r²SCAN+rVV10 gives a Pca2_1 HfO₂ (011) slab in vacuum (8 cation layers) (bulk P along [001], NH₃ surface density of 1 per 37 Å² on each of the two faces) (remark: not checked against measurements; includes the effect of the field from its faces' net charge; it may have no barrier to the lower form; rough, as the bare film leaves this phase; only metastable) an adsorption energy per NH₃ relative to the bare film (negative if favorable) of -0.675 eV.

r²SCAN with semicore states predicts that an O atom (bonded to 1 In, 1 Ga and 2 Zn at 1.88 to 2.18 Å) in amorphous 2:2:1 indium-gallium-zinc oxide (defect-free, melt-quenched sample 2) (remark: such values missed their lab check; a learned potential made the glass) has a C_Q(¹⁷O) of 2.37 MHz.

rev-vdW-DF2 predicts that a bilayer of MoSSe (Se-Mo-S from the bottom) on WSe2 in AbA AbA stacking (stacking listed bottom to top, anions in uppercase, layers strained to a common in-plane lattice constant) (remark: not checked against measurements; sensitive to the choice of valence shells) has an E − E(AbA BcB) of 70.74 meV per unit cell and a d_int (distance between the layers' facing atomic planes) of 3.796 Å.

r²SCAN-D4//ωB97X-D3(BJ) predicts that the gas-phase ion-pair formation e⁻ + HfCl4(NCMe) → HfCl3(NCMe)⁺ + Cl⁻ + e⁻ (NCMe: acetonitrile) (remark: not checked against measurements) has a thermodynamic threshold energy at 0 K of 6.96 eV.